Simulation summary

Σ59 (553)[1-10] symmetric tilt grain boundary in diamond-cubic Si by DFT-HSE06 (remark: not checked against measurements; may depend on the cell's size) -> work of separation 2.96 J/m²
Mg at the Σ5 (310)[001] symmetric tilt grain boundary in bcc Mo, substituting for Mo, 1.27 solute atoms per nm² by DFT-r2SCAN -> shortest Mg-Mo distance 2.70 Å, Bader charge of the Mg solute 1.55 e, expansion normal to the boundary, relative to the clean one 0.02 Å
wurtzite AlN in P63mc, P on Al's site, charge +1, spin 1/2, about Cs symmetry, nucleus: N with 1 P at 1.75 Å and 3 Al at 1.93 to 1.98 Å, 1.75 Å from the atom with the most spin, mean of 2 alike by PBEsol on HSE06 geometries (remark: this charge is never the stable one) -> isotropic ¹⁴N hyperfine coupling a 55.8 MHz, axial ¹⁴N hyperfine coupling b (A∥ = a + 2b) 4.03 MHz, quadrupole coupling eQVzz/h of ¹⁴N 2.13 MHz, net spin on the atom (in its Voronoi cell) 0.104 electrons
(111)-oriented bixbyite-phase In₂O₃ with HF adsorbed on its previously bare surface at an areal density of 5.1 nm⁻², 1.78 nm² cell by HSE06//r²SCAN+rVV10 (remark: a rebuilt layer, which a real surface needn't reach) -> shift of the vacuum level from the unmodified surface (against the potential deep in the slab) 0.16 eV
monoclinic ZrO2 in P21/c, Re on Zr's site, net spin 1 μB at charge +2 and 2 μB at charge +1 by DD-r²SCAN -> transition level above valence band (+2/+1) 2.22 eV, transition level below conduction band (+2/+1) 3.79 eV
Al₂O₃/Al₀.₂₅Ga₀.₇₅N(0001) stack, O atom (bonded to 3 Al at 1.85 to 1.90 Å; 2.4 Å from the defect's centre; 1.3 Å into the amorphous Al2O3 from the interface at the N face (000-1) of Al0.25Ga0.75N) at an O vacancy (charge +1; spin moment 1 μB; 3.2 Å into the amorphous Al2O3 from the interface at the N face (000-1) of Al0.25Ga0.75N) in a stack by PBEsol ΔSCF on HSE06 geometries (remark: atoms' shifts narrowly missed their lab check; one small model of the interface; the glass has partly ordered; the mean of any spin-split line) -> core-level O 1s binding-energy shift (relative to the same atom without the defect) 0.50 eV
Si at the Σ5 (001) twist grain boundary in fcc Rh, substituting for Rh, 1.38 solute atoms per nm² by DFT-r2SCAN -> shortest Si-Rh distance 2.32 Å, Bader charge of the Si solute 0.94 e, expansion normal to the boundary, relative to the clean one -0.03 Å
one V atom on free-standing monolayer 1H-MoS2 with two neighbouring empty S columns, where it lands, in a periodic sheet of 77 atoms by r²SCAN+rVV10 -> highest filled level relative to the vacuum (on the atom's side) -5.38 eV, lowest empty level relative to the vacuum (on the atom's side) -4.87 eV
the reaction CH3C* → CH3* + C* on Al/Sc-terminated Al3Sc(111) by r²SCAN+rVV10//rev-vdW-DF2 (remark: the same calculation in rev-vdW-DF2 missed its lab check) -> activation barrier from the adsorbed reactant 1.70 eV
OH/NH-covered β-Si₃N₄(0001), with 6.0 OH nm⁻² and 6.0 NH nm⁻², reaction N-H* + Mo(C6H6)2 → N-Mo(C6H6)(C6H6·H)*, 1.50 nm² cell, gas at 10 Pa by transition-state theory on r²SCAN+rVV10 (remark: this method missed its lab check on sticking probabilities; a higher saddle may lie on the way; a lower path may exist; a structure isn't fully relaxed; from a constrained structure, not a true saddle; its electronic state is in doubt; the path runs on past a lower product; the path was followed in a higher electronic state; the product can fall back, so it assumes a further step that takes 1 s; the saddle may be that of another motion; the slab has a lower form; with estimated vibrations) -> log10 of the net rate per site in s⁻¹, ignoring competing reactions (150 °C) -34.6, log10 of the net rate per site in s⁻¹, ignoring competing reactions (250 °C) -30.6, log10 of the net rate per site in s⁻¹, ignoring competing reactions (350 °C) -27.9, log10 of the net rate per site in s⁻¹, ignoring competing reactions (450 °C) -25.9
SiO₂ on 4H-SiC(0001) and (000-1), Si atom (bonded to 1 F at 1.59 Å and 3 C at 1.86 to 1.89 Å; bonded to the added F; 0.8 Å into the 4H-SiC from the interface at the Si face (0001) of 4H-SiC) at a Si dangling bond (backed by three C) with added F (charge 0; 0.1 Å into the 4H-SiC from the interface at the Si face (0001) of 4H-SiC) in a stack by r²SCAN ΔSCF on HSE06 geometries (remark: atoms' shifts narrowly missed their lab check; one small model of the interface; the frozen core made Si's shifts 12% too large in test molecules) -> core-level Si 2p binding-energy shift (relative to the mean line inside the 4H-SiC without the defect) 0.78 eV
reactant complex of the gas-phase oxidative addition Ru(Me-amd)2(CO) + HCl → RuH(Me-amd)2Cl(CO), singlet; Me-amd: N,N'-dimethylacetamidinate by ωB97M-V//ωB97X-D3(BJ) (remark: not checked against measurements) -> enthalpy at 298 K relative to the separated reactants -30.4 kJ/mol